DFT results

Formula	Symmetry	System	Method	Result
Mg2ZnO3	No. 164	under uniaxial strain of -1% in the [0001] direction	LDA	strain energy 0.896 meV atom⁻¹; applied uniaxial stress (σ > 0 for tension) -3.073 GPa
Ni2GeO4F2	No. 62	-	CHGNet 0.3.0 (machine-learned potential)	volume 11 Å³ per atom